Calculated properties

We ran DD-r2SCAN on a Pb substitutional on Si (Pb_Si) in β-silicon nitride (space group No. 176) (μ_tot(q = 0) = 0 μB, μ_tot(q = -1) = 1 μB) (remark: one charge is never the lowest (negative U); such values missed their lab check) and found that its vertical emission energy for radiative capture of an electron by the defect in charge state 0 is 1.39 eV, its vertical photoionization energy for electron emission from charge state -1 is 3.44 eV, its Eem^vert (h⁺ capture, initial q = -1) is 3.51 eV and its vertical hole photoionization energy of the defect in charge state 0 is 5.56 eV.

We ran HISS on a substitutional Mg atom (Mg_Si) in silicon (μ_tot(q = -1) = 1 μB, μ_tot(q = -2) = 0 μB) (remark: such values missed their lab check) and found that its vertical emission energy for radiative capture of an electron by the defect in charge state -1 is 0.23 eV, its vertical photoionization energy for electron emission from charge state -2 is 0.62 eV, its Eem^vert (h⁺ capture, initial q = -2) is 0.80 eV and its vertical hole photoionization energy of the defect in charge state -1 is 1.18 eV.

We ran DD-r2SCAN on interstitial Si (Siᵢ) in alpha-quartz silica (μ_tot(q = +4) = 0 μB, μ_tot(q = +3) = 1 μB, q = +4 in a metastable atomic configuration) (remark: one charge is never the lowest (negative U); an unsure charge correction; such values missed their lab check) and found that its vertical emission energy for radiative capture of an electron by the defect in charge state +4 is 4.43 eV and its vertical hole photoionization energy of the defect in charge state +4 is 6.15 eV.

When a Mo substitutional on Hf (Mo_Hf) in monoclinic hafnium oxide (μ_tot(q = +1) = 1 μB, μ_tot(q = 0) = 2 μB) is calculated with HSE06 (remark: the host also self-traps holes; such energies were too low in their lab check), the Eem^vert (h⁺ capture, initial q = 0) is 1.63 eV and the vertical hole photoionization energy of the defect in charge state +1 is 3.66 eV.

We ran HSE06 on a vacant Si site (Va_Si) in hafnon (hafnium silicate) (μ_tot(q = 0) = 2 μB, μ_tot(q = -1) = 1 μB) (remark: the same atoms are lower as another defect; such energies were too low in their lab check) and found that its vertical emission energy for radiative capture of an electron by the defect in charge state 0 is 3.35 eV, its vertical photoionization energy for electron emission from charge state -1 is 6.25 eV, its Eem^vert (h⁺ capture, initial q = -1) is 0.99 eV and its vertical hole photoionization energy of the defect in charge state 0 is 3.90 eV.

When a B substitutional on Ga next to a vacant Ga site (B_Ga–Va_Ga) in gallium nitride (μ_tot(q = +1) = 2 μB, μ_tot(q = 0) = 3 μB) is calculated with DD-r2SCAN (remark: the same atoms are lower as another defect; may be a broken-symmetry spin state; the spin is unsure; such values missed their lab check), the vertical emission energy for radiative capture of an electron by the defect in charge state +1 is 2.16 eV, the vertical photoionization energy for electron emission from charge state 0 is 3.21 eV, the Eem^vert (h⁺ capture, initial q = 0) is 0.48 eV and the vertical hole photoionization energy of the defect in charge state +1 is 1.53 eV.

We ran r²SCAN on a Mn substitutional on Ga (Mn_Ga) in β-gallium oxide (gallium site having 6 oxygen neighbours, mean distance 2.00 Å, excess of spin-up over spin-down worth 4 μB at charge 0 and 5 μB at charge -1) (remark: the host also self-traps holes; such energies were too low in their lab check) and found that its Eem^vert (h⁺ capture, initial q = -1) is 1.64 eV.

When an Au substitutional on Si (Au_Si) in 4H-silicon carbide (space group No. 186) (at a hexagonal (h) Si lattice site, total spin moment 3 μB in the 0 charge state and 2 μB in the -1 charge state) is calculated with r²SCAN (remark: such energies were too low in their lab check), the vertical emission energy for radiative capture of an electron by the defect in charge state 0 is 1.11 eV, the vertical photoionization energy for electron emission from charge state -1 is 1.60 eV, the Eem^vert (h⁺ capture, initial q = -1) is 1.00 eV and the vertical hole photoionization energy of the defect in charge state 0 is 1.50 eV.

We ran HISS on a Se substitutional on O (Se_O) in IGZO (space group No. 10) (ordered-cation cell, O site, neighbours 2 Ga + 2 Zn, d_avg = 2.03 Å, M = 1 μB (q = +3), M = 0 μB (q = +2), metastable at q = +3) (remark: one charge is never the lowest (negative U); such values missed their lab check) and found that its vertical emission energy for radiative capture of an electron by the defect in charge state +3 is 2.27 eV and its vertical hole photoionization energy of the defect in charge state +3 is 1.78 eV.

We ran DD-r2SCAN on a Rh substitutional on Zr (Rh_Zr) in monoclinic zirconia (space group No. 14) (μ_tot(q = -4) = 1 μB, μ_tot(q = -5) = 0 μB, q = -5 in a metastable atomic configuration) (remark: one charge is never the lowest (negative U); it has rearranged away from the named sites; a lower electronic state was found; the host also self-traps holes; such values missed their lab check) and found that its Eem^vert (h⁺ capture, initial q = -5) is 4.16 eV.